Calculated properties

According to r²SCAN+rVV10, the BP(110)/CdZnTe2(100) [zincblende (110)] interface has a work per unit area to separate the interface into two free surfaces of 0.842 J/m², a minimum interfacial distance of 2.34 angstrom and an interface dipole of 0.820 eV.
At the r²SCAN+rVV10 level, the CaS(100)/CaTe(100) interface shows a work per unit area to separate the interface into two free surfaces of 0.357 J/m², a minimum interfacial distance of 2.94 angstrom and an interface dipole of -0.194 eV.
At the r²SCAN+rVV10 level, Pm-3m TiTc(100) on Im-3m W(100), fit 4 shows a work per unit area to separate the interface into two free surfaces of 9.38 J/m², a minimum interfacial distance of 2.67 angstrom and a Φ(TiTc) − Φ(W) of -0.135 eV.
At the r²SCAN+rVV10 with HSE06 band edges level, Rb2S(110) on Si(110) shows a valence band discontinuity ΔEv (positive if higher in Rb2S) of -1.85 eV and a conduction band discontinuity ΔEc (positive if higher in Rb2S) of -0.00615 eV.
At the HSE06 with spin–orbit coupling level, the Al0.0625Ga0.9375As0.6875P0.3125/GaAs interface on a (001) GaAs substrate shows a conduction band discontinuity ΔEc (positive if higher in GaAs) of -0.189 eV, a valence band discontinuity ΔEv (positive if higher in Al0.0625Ga0.9375As0.6875P0.3125) of -0.123 eV, a calculated Eg(Al0.0625Ga0.9375As0.6875P0.3125) of 1.62 eV and a calculated Eg(GaAs) of 1.30 eV.
At the r²SCAN+rVV10 level, C2/c Nb2O5(001) on Pmc21 AlGaN2(010) [wurtzite (10-10)], fit 2 shows a work per unit area to separate the interface into two free surfaces of 0.808 J/m², a minimum interfacial distance of 1.90 angstrom and an interface dipole of 0.872 eV.
According to a dielectric-dependent hybrid with spin–orbit coupling, the SrTixGe1−xO3 (x = 0.75)/KNbO3 interface on a (001) SrTiO3 substrate has a valence band discontinuity ΔEv (positive if higher in SrTi0.75Ge0.25O3) of 0.223 eV, a calculated Eg(SrTi0.75Ge0.25O3) of 3.57 eV and a calculated Eg(KNbO3) of 2.98 eV.
At the r²SCAN+rVV10 with HSE06 band edges level, F-43m GaAs(100) on I4/mmm Sr3Ti2O7(001) shows a valence band discontinuity ΔEv (positive if higher in GaAs) of 2.99 eV and a conduction band discontinuity ΔEc (positive if higher in GaAs) of 0.840 eV.
At the r²SCAN+rVV10 level, the PtSeTe/HfS2 vdW heterojunction (remark: unreliable, as it has next to no gap) shows an interlayer binding energy per unit area of 14.4 meV Å⁻², a d_int of 3.54 angstrom and an interface dipole of -0.193 eV.
At the an estimate of the branch point (r²SCAN+rVV10) level, ordered ZnTe0.5Se0.5 (R3m) shows a charge neutrality level above the VBM of 0.66 eV.
At the r²SCAN+rVV10 level, the KYS2(10-14)/ZnSe(110) interface shows a work per unit area to separate the interface into two free surfaces of 0.538 J/m², a minimum interfacial distance of 2.39 angstrom and an interface dipole of -1.35 eV.
According to r²SCAN+rVV10, the LuRh2(100)/Ba2ZnBi2(010) interface (remark: this method failed a lab check: work of separation) has a work per unit area to separate the interface into two free surfaces of 1.98 J/m².